DFT results

an unsupported 8-cation-layer ZrO2 (-101) slab cleaved from the monoclinic P21/c phase (biaxially strained by -3%, no adsorbates) was studied in r2SCAN+rVV10 (remark: not checked against measurements), where its surface energy (mean of both faces, relative to the equally strained crystal) equals 1.63 J/m², its energy relative to the bulk monoclinic (P21/c) phase without strain equals 486.9 meV per cation, its energy of the equally strained crystal that it was cut from relative to the bulk monoclinic (P21/c) phase without strain equals 63.6 meV per cation and its magnitude of the difference between its faces' vacuum levels equals 0.00 eV. Within PBEsol on r2SCAN+rVV10 geometries, a free-standing (010) film of 2 cation layers cut from non-polar orthorhombic (Pbcn) HfO2 (indexed on a 4.9 × 5.7 × 5.2 Å cell, bare) (remark: not checked against measurements) is found to have a surface energy (mean of both faces) of 1.36 J/m², an energy relative to the bulk monoclinic (P21/c) phase of 1217.8 meV per cation, an energy of the crystal that it was cut from relative to the bulk monoclinic (P21/c) phase of 133.1 meV per cation and a magnitude of the difference between its faces' vacuum levels of 0.00 eV. Within LDA on r2SCAN+rVV10 geometries, an unsupported 8-cation-layer Hf0.5Zr0.5O2 (100) slab cleaved from the tetragonal P42/nmc phase (Miller indices referred to a 3.6 × 3.6 × 5.2 Å cell, alternating Hf and Zr planes, 2×1 supercell, clean surfaces) (remark: not checked against measurements; it may have no barrier to the lower form; only metastable) is found to have a surface energy (mean of both faces) of 1.91 J/m², an energy relative to the bulk monoclinic (P21/c) phase of 637.1 meV per cation and a magnitude of the difference between its faces' vacuum levels of 1.41 eV.